First-principles data

With r²SCAN, we obtain for the Si vacancy paired with the H interstitial (V_Si–Hᵢ) in quartz (silicon dioxide) [P3₂21] (charge +1, C1 symmetry) (remark: further local modes may be missing; may depend on the cell's size and k-points) a H–O bond length at the defect of 0.961 Å, a H...O separation between the hydrogen of the defect and the closest acceptor it points towards of 2.122 Å, a length of the defect's O-O bond of 1.207 Å and a total spin magnetic moment of 2 μ_B.